{"compound": "a-Ge-Se-Si (40 at.% Se and 17 at.% Si, balance Ge)", "method": "r2SCAN+rVV10", "remark": "a learned potential made the glass", "density ρ [g/cc]": 4.374, "elastic modulus [GPa]": 42.6, "average atomic coordination": 3.18, "avg. bond length [angstrom]": 2.422, "formation energy per atom [eV per atom]": -0.0913}